Calculated properties

Within optB86b-vdW, a bilayer of α-In2Se3 (fourfold side down) on α-In2Se3 (fourfold side up) in AcBbA AcCbA stacking (stacking sequence read from the bottom up, capital letters denote anions) (remark: not checked against measurements; sensitive to the choice of valence shells) is found to have an energy relative to AcBbA BaAcB stacking of 92.42 meV per unit cell and an interlayer spacing between the facing atomic planes of 3.809 Å.